Sr$_{2}$PdO$_{3}$ (space group C2/c, monoclinic)
functional: HSE06
calculated energy band gap: 2.33 eV

CaCd$_{4}$Te$_{5}$ (space group I$\bar{4}$m2, tetragonal)
functional: HSE06
calculated energy band gap: 1.86 eV